Task: estimate the PBEsol result for GB diffusion of Re in the Σ5 (210)[001] symmetric tilt GB of fcc Ir (remark: the same calculation in r2SCAN missed its lab check).
Answer: energy of the substitutional Re above the most stable state of Re there 0.00 eV, energy of the pair of substitutional Re and a vacancy on Ir sites above the most stable state of Re there 1.31 eV and energy of the Re interstitial or interstitialcy above the most stable state of Re there 1.93 eV